Task: estimate the r2SCAN meta-GGA result for an O atom (bonded to 2 Ga and 1 Zn; 3.38 Å from the defect) at interstitial H (charge -1; as H on metal; nearest metals In at 1.7 Å, Ga at 3.1 Å, Ga at 3.5 Å, Zn at 3.7 Å and Ga at 3.7 Å) in low-density a-InGaZnO4 (ρ = 5.24 g/cm³) (remark: such values missed their lab check; a learned potential made the glass; usually not the lowest form at this charge).
Answer: quadrupole coupling C_Q of ¹⁷O 4.56 MHz and field-gradient asymmetry η 0.30

Task: estimate the r²SCAN with semicore states result for an O atom (bonded to 3 In and 1 Zn at 2.00 to 2.32 Å) in a-InGaZnO (In:Ga:Zn = 4:2:3) (defect-free, melt-quenched sample 5) (remark: such values missed their lab check; a learned potential made the glass).
Answer: quadrupole coupling C_Q of ¹⁷O 3.10 MHz

Q: What does r2SCAN meta-GGA give for an O atom (bonded to 3 In and 1 Zn at 1.99 to 2.24 Å) in amorphous In-Ga-Zn oxide (In:Ga:Zn = 3:1:2) (defect-free, quenched sample 4) (remark: such values missed their lab check; a learned potential made the glass)?
A: The quadrupole coupling C_Q of ¹⁷O is 2.67 MHz and the field-gradient asymmetry η is 0.67.

Task: estimate the HSE06 on r²SCAN geometries result for an O atom (bonded to 2 In and 1 Ga; 2.99 Å from the defect) at an O vacancy holding two H (charge 0; as two H on metals; the missing O was bonded to 2 Ga and 1 Zn; nearest metals Ga at 1.9 Å, Zn at 1.9 Å, Ga at 2.2 Å, Ga at 2.8 Å and In at 3.6 Å) in amorphous In-Ga-Zn oxide (In:Ga:Zn = 2:1:1) (remark: such values missed their lab check; a learned potential made the glass; includes a lasting rearrangement of the glass).
Answer: quadrupole coupling C_Q of ¹⁷O 5.10 MHz

Task: estimate the LAK on r²SCAN geometries result for an O atom (bonded to 4 In at 2.18 to 2.33 Å) (the higher in coupling of 2 such) in In2O3 in the amorphous state (defect-free, melt-quenched sample 1) (remark: such values missed their lab check; a learned potential made the glass).
Answer: quadrupole coupling C_Q of ¹⁷O -1.13 MHz

Task: estimate the HSE06 on r²SCAN geometries result for an O atom (bonded to 2 Ga and 1 Zn; 3.31 Å from the defect) at an O vacancy (charge +2; the missing O was bonded to 1 Ga and 3 Zn; nearest metals Zn at 2.0 Å, Zn at 2.5 Å, Zn at 2.7 Å, Ga at 2.8 Å and Ga at 3.1 Å) in a-InGaZnO (In:Ga:Zn = 1:3:6) (remark: such values missed their lab check; a learned potential made the glass; includes a lasting rearrangement of the glass; the sign means little, as η is near 1).
Answer: quadrupole coupling C_Q of ¹⁷O -5.96 MHz

Task: estimate the LAK on r²SCAN geometries result for an O atom (bonded to 2 In, 1 Ga and 1 Zn; 3.85 Å from the defect) at an O vacancy holding two H (charge 0; as two H on metals; the missing O was bonded to 2 In, 1 Ga and 1 Zn; nearest metals Zn at 1.9 Å, Ga at 2.1 Å, In at 2.5 Å, In at 3.1 Å and In at 3.6 Å) in amorphous In-Ga-Zn oxide (In:Ga:Zn = 3:2:1) (remark: such values missed their lab check; a learned potential made the glass).
Answer: quadrupole coupling C_Q of ¹⁷O -2.75 MHz

Task: estimate the r2SCAN meta-GGA result for an O atom (bonded to 2 Ga and 1 Zn; to 3 Ga and 1 Zn without the defect; 2.42 Å from the defect) at interstitial H (charge +1; as a hydroxyl; nearest metals Ga at 2.5 Å, Ga at 2.5 Å, Zn at 2.5 Å, Zn at 2.5 Å and Ga at 2.6 Å) in a-Ga-Zn-O (cation ratio Ga:Zn = 5:1) (remark: such values missed their lab check; a learned potential made the glass; includes a lasting rearrangement of the glass).
Answer: quadrupole coupling C_Q of ¹⁷O 4.87 MHz and field-gradient asymmetry η 0.21